Within HSE06+D3(BJ), interstitially incorporated O close to where an amorphous HfO$_2$ film meets a single layer of WS$_2$ (3.7 Å into the amorphous HfO2 from interface 2, bonded to 2 Hf at charge 0, bonded to 4 Hf at charge -2, Fermi level at the VBM of monolayer WS2, against O2 molecules) (remark: one site in one model; includes a wider rearrangement of the stack; its depth differs with its charge; not checked against measurements) is found to have a formation energy (charge -2) of 2.22 eV.
Within LC-ωPBE-D3(BJ)/SMD//B3LYP-D4, the hydrolysis of the Ge-Ge bond in GeH$_2$(GeH$_3$)-GeH$_3$ (a cluster model of germanium) in aqueous solution (+2 explicit H2O, pure H2O, direct, no adduct) (remark: this method missed its lab check; in ωB97M-V/SMD it lies below a neighboring minimum, so is no barrier from that side) is found to have a Gibbs energy of the second transition state relative to the separated reactants (2 H transfers, 25 °C) of 177.5 kJ/mol.
Within r2SCAN, Si$_3$Ge (P-4m2) with a substitutional Tl concentration of 7.5×10²⁰/cm³ (6.25% of Ge lattice sites) (ordered alloy, neutral dopants in a periodic supercell, undoped r2SCAN lattice parameters, without SOC) (remark: the same calculation in HSE06 missed its lab check) is found to have a theoretical change in the band gap on doping (between the host-like band edges) of -0.149 eV.
Within r2SCAN, brittle cleavage parallel to the (0001) crystallographic plane of Sb in R-3m (A7 crystal structure, cut where the interlayer distance is 2.37 Å) is found to have a traction (at a rigid opening of 1.05 Å) of 1.33 GPa, a traction (at a rigid opening of 1.4 Å) of 1.13 GPa, a traction (at a rigid opening of 1.9 Å) of 0.77 GPa, a traction (at a rigid opening of 2.6 Å) of 0.39 GPa and a traction (at a rigid opening of 3.6 Å) of 0.12 GPa.
Within DD-PBE0 on HSE06 geometries, a pair made of Ga incorporated on the In sublattice and N incorporated on the O sublattice in c-In$_2$O$_3$ (charge +2, spin 1/2, on the In site with 6 O at a mean 2.19 Å, about C1 symmetry, nucleus: In with 5 O at 2.10 to 2.17 Å, 3.04 Å from the atom with the most spin) (remark: the isotropic part lacks core polarization) is found to have an isotropic ¹¹⁵In hyperfine coupling a of -22.5 MHz and an axial ¹¹⁵In hyperfine coupling b (A∥ = a + 2b) of 3.87 MHz.
Co on Ti's site in anatase TiO2 in I41/amd (charge -1, spin 2, about Cs symmetry) was studied in r2SCAN on HSE06 geometries, where its net spin on all the Co atoms equals 3.07 electrons, its net spin on all the O atoms equals 0.83 electrons and its net spin on all the Ti atoms equals 0.10 electrons.
Within DD-r2SCAN, a pair made of B incorporated on the C sublattice and Mg incorporated on the Si sublattice in 4H-SiC (Si at the h site, C at the k site, total moment 2 μB for q = +1 and 1 μB for q = 0, metastable geometry for q = +1) (remark: one charge is never the lowest (negative U); such values missed their lab check) is found to have an emission width at 0 K (electron capture at charge +1) of 0.38 eV.
Within PBE0-D3(BJ)/SMD//B3LYP-D4, Si-O scission by OH⁻(aq) in SiF$_3$-OAl(OH)$_2$(H$_2$O) (Al silicate cluster) (plus 3 explicit H2O, etchant conc. 1 M, proceeding associatively) (remark: this method missed its lab check; rough, as its top isn't a saddle; the metal has fewer neighbors than in many solids, so may react far more easily than its film; the metal may hold too few waters; forms with a further bridge, which can be much lower, were left out) is found to have a Gibbs energy barrier at 25 °C (largest rise from the reactants or any minimum reached first) of 32.1 kJ/mol and a log10 of the Eyring rate per bond in s⁻¹ (25 °C, 1 mol/L of etchant) of 7.2.
Within r2SCAN on HSE06 geometries, a pair made of F incorporated on the O sublattice and N incorporated on the O sublattice in theta-Al$_2$O$_3$ (charge -1, spin 1/2, on the O site with 3 Al at a mean 1.83 Å and the O site with 4 Al at a mean 1.93 Å, about C1 symmetry, nucleus: F with 2 Al at 1.82 to 1.89 Å, part of the defect, 1.82 Å from the atom with the most spin) (remark: this charge is never the stable one; in a test radical the isotropic part was over 25% off the all-electron value) is found to have an isotropic ¹⁹F hyperfine coupling a of 962 MHz and an axial ¹⁹F hyperfine coupling b (A∥ = a + 2b) of 51.8 MHz.
Within rev-vdW-DF2 with HSE06 band edges, N incorporated on the As sublattice in Al$_2$SbAs in P-4m2 (atomically ordered alloy, each species in equilibrium with its pure elemental phase) (remark: not checked against measurements) is found to have a formation energy with Fermi level in mid gap of 0.11 eV and a most stable charge with Fermi level in mid gap of 0.00 e.
the Ti→Cl substitution at the coincident-site-lattice interface of C54 TiSi$_2$(001) and 2H (wurtzite) AlN(000-1) with N termination (Ti-site substitution at 1.1 Å from the interface plane, 0.79 nm² of interface per solute atom, supercell of 4:9 surface unit cells, rotated 0.1°, strain on AlN 2.5% and 1.9%, cell setting with a shortest and c longest) was studied in r2SCAN (remark: not checked against measurements; an idealized interface, with no sites tried inside the AlN; the solute relaxes over 1 Å off that site), where its segregation energy from a substitutional site in bulk TiSi2 (negative if bound) equals -3.04 eV.
the gas-phase protolysis MoCl2F3 + HF → MoClF4 + HCl was studied in transition-state theory with Eckart tunneling on CCSD(T)//ωB97X-D3(BJ) (remark: the same calculation in ωB97M-V missed its lab check on rates; its basis overbinds saddles with such heavy atoms, so the barrier is probably too low), where its log10 of the rate constant in cm³ molecule⁻¹ s⁻¹ (100 °C, high-pressure limit) equals -14.2, its log10 of the rate constant in cm³ molecule⁻¹ s⁻¹ (200 °C, high-pressure limit) equals -14.1, its log10 of the rate constant in cm³ molecule⁻¹ s⁻¹ (300 °C, high-pressure limit) equals -14.0 and its log10 of the rate constant in cm³ molecule⁻¹ s⁻¹ (400 °C, high-pressure limit) equals -13.9.
hydrogen interstitial close to the amorphous La$_2$O$_3$/amorphous SiO$_2$ interface (on the a-La$_2$O$_3$ side, 5.3 Å from interface 2, bonds: 1 O at charge +1, 3 La at charge -1) was studied in HSE06 (remark: one site in one model; not converged with the cell's size; this method missed its lab check; includes rebonding), where its mass-weighted displacement ΔQ between the charge states (+1/-1) equals 22.5 amu^½ Å.
Within harmonic transition-state theory on RPBE//rev-vdW-DF2, the reaction SiH3N(CH3)2* → N(CH3)2* + SiH3* on Si-terminated PtSi(011) (axes b < a < c) precovered with 3.8 N(CH3)2 per nm² (1.58 nm² cell) (remark: any barrier to entering the layer is left out; may be too fast, as any rise to the separated fragments isn't counted) is found to have a log10 of the reaction probability per collision from the gas (300 °C, if the layer doesn't block it) of -24.7.
CH3C(CH3)NH adsorbed on Al-terminated Ni2Al3(10-11) was studied in optB88-vdW//rev-vdW-DF2 (remark: the same calculation in rev-vdW-DF2 missed its lab check on binding energies), where its harmonic free energy of adsorption at 10 Pa (200 °C) equals -0.96 eV, its harmonic free energy of adsorption at 10 Pa (300 °C) equals -0.66 eV and its harmonic free energy of adsorption at 10 Pa (400 °C) equals -0.37 eV.
Within r2SCAN+rVV10//rev-vdW-DF2, atomic F on Zn-precovered Rh(111) (11.9 Zn/nm²) (1.01 nm² surface supercell) (remark: the same calculation in rev-vdW-DF2 missed its lab check on clean surfaces; the surface itself rearranges; the layer rearranges into a higher form than its reference, and a lower one may exist; the slab's lower magnetic state isn't used) is found to have an adsorption energy (negative if bound) of -4.47 eV and a change in adsorption energy from the clean surface (positive if weaker) of -0.72 eV.
Within transition-state theory with Eckart tunneling on r2SCAN-D4//ωB97X-D3(BJ), the gas-phase insertion WH2Cp2 + SiF2 → WH(SiHF2)Cp2 (remark: the same calculation in ωB97M-V missed its lab check on rates; may be far slower at low pressure) is found to have a log10 of the rate constant in cm³ molecule⁻¹ s⁻¹ (100 °C, high-pressure limit) of -24.1, a log10 of the rate constant in cm³ molecule⁻¹ s⁻¹ (200 °C, high-pressure limit) of -22.2, a log10 of the rate constant in cm³ molecule⁻¹ s⁻¹ (300 °C, high-pressure limit) of -20.9 and a log10 of the rate constant in cm³ molecule⁻¹ s⁻¹ (400 °C, high-pressure limit) of -19.9.
A pair made of In incorporated on the Hf sublattice and Nb incorporated on the Hf sublattice in m-HfO$_2$ (charge +1, spin 1/2, about C1 symmetry, nucleus: Nb with 7 O at 1.88 to 2.26 Å, part of the defect, 3.75 Å from the atom with the most spin) was studied in r2SCAN on HSE06 geometries (remark: not checked against measurements), where its quadrupole coupling eQVzz/h of ⁹³Nb equals -52.0 MHz.
Within r2SCAN, InSb (F-43m) at a substitutional Te doping level of 9.0×10²⁰ cm⁻³ (Sb-site dopant fraction x = 6.25%) (periodic doping, neutral charge state, lattice vectors held at pristine r2SCAN+rVV10 values, SOC off) (remark: the same calculation in HSE06 missed its lab check; the sampled k-points may miss some valleys) is found to have a Fermi level above the valence band edge of 1.190 eV, a rise of the absorption edge of 1.158 eV, an optical effective mass of the electrons of 0.210 m_e and a unscreened plasma energy of 2.43 eV.
a single Ni adatom on Cu(100) under 3% of biaxial compression was studied in RPBE (remark: not checked against measurements), where its hopping diffusion barrier in the easiest direction equals 0.669 eV and its barrier for exchange with a surface atom equals 0.850 eV.
An N atom (in C9H17HfN2; bonded to 2 C and Hf, and to Al of the surface; one of 2 alike) of reacted HfCp(NMe2)3 (split into C9H17HfN2 (on Al and N) and C2H6N (on Al)) on clean (10-10) surface of AlN (coverage 0.59 × 10¹⁴ cm⁻²) was studied in r2SCAN+rVV10 (remark: other products may be lower), where its bond length N-C equals 1.48 Å, its bond length N-Hf equals 2.36 Å, its bond length N-Al (to the surface) equals 1.95 Å and its height above the adsorbate-free surface's top heavy atom equals 2.0 Å.
An O atom (neighbours Ga at 1.83 Å (which has 4 O), Ga at 1.94 Å (5 O), Ga at 1.96 Å (4 O); 2.61 Å from the defect) at an O vacancy holding two H (charge 0; as two H on metals; the missing O was bonded to 3 Ga; nearest metals Ga at 1.8 Å, Ga at 2.1 Å, Ga at 2.2 Å, Ga at 3.1 Å and Zn at 3.4 Å) in amorphous gallium-zinc oxide (5:1 Ga:Zn) was studied in LAK on r2SCAN geometries (remark: such values missed their lab check; a learned potential made the glass), where its quadrupole coupling C_Q of ¹⁷O equals 5.26 MHz and its field-gradient asymmetry η equals 0.50.
Within rev-vdW-DF2, CH$_3$(ads) on (Al,Rh)-terminated RhAl(110) with Cl preadsorbed at 4.0 nm⁻² (1.01 nm² surface supercell) is found to have a shortest bond from adsorbate C to surface Rh of 2.25 Å, a shortest bond from adsorbate C to surface Al of 2.39 Å and a longest C-H bond length within the adsorbate of 1.12 Å.
Within optB88-vdW on rev-vdW-DF2 geometries, an ordered monolayer of the thiol C12H10S (R-SH → RS* + ½ H2, R = biphenyl-4-yl) on bare (110) surface of RuAl (2-molecule cell, 3.19 molecules/nm²) (remark: this kind of calculation missed its lab check; r2SCAN+rVV10's magnetism here may be an artefact; such changes were mostly too negative; noisy by about 0.05 eV; a ring has leant over, and binds through its carbons) is found to have a change in work function on coating of -1.11 eV.